DFT results

* AlN (aluminum nitride), Ge–Ca complex (Ge_Al–Ca_Al), charge -1, spin 1/2, about C1 symmetry, nucleus: Ge with 4 N at 1.88 to 2.01 Å, part of the defect and with the most spin: r2SCAN on HSE06 geometries (remark: this charge is never the stable one) nuclear quadrupole coupling constant CQ of ⁷³Ge 46.6 MHz, ∫(ρ↑ − ρ↓) dV over the atom's Voronoi cell 0.281 electrons